r2SCAN+rVV10 predicts that amorphous Ti0.36Si0.34Nb0.3O2.15 (remark: a learned potential made the glass) has a mass density of 3.400 g/cm^3, a modulus of elasticity of 80.938 GPa, an average cation coordination number of 4.852, a mean nearest-neighbour bond distance of 1.828 Å and an E_form of -3.009 eV atom⁻¹. r2SCAN+rVV10 gives amorphous Sn60Zn33Al7 oxide (remark: a learned potential made the glass) a high-frequency dielectric constant of 4.18 and an ε(0) of 14.4. r2SCAN+rVV10 gives amorphous Sn58In19Si13Ga10 oxide (remark: a learned potential made the glass) a mass density of 5.934 g/cm^3, a modulus of elasticity of 116.155 GPa, an average cation coordination number of 5.473, a mean nearest-neighbour bond distance of 2.025 Å and an E_form of -1.930 eV atom⁻¹. r2SCAN+rVV10 gives amorphous Ta0.56Pb0.29Ti0.08Ge0.07O1.99 (remark: a learned potential made the glass) a Cahill-Pohl minimum thermal conductivity at 300 K of 0.63 W/m·K, a Cahill minimum lattice thermal conductivity κ_min at high temperature of 0.66 W/m·K, a longitudinal sound velocity of 3.46 km s⁻¹ and a transverse sound velocity of 1.90 km s⁻¹.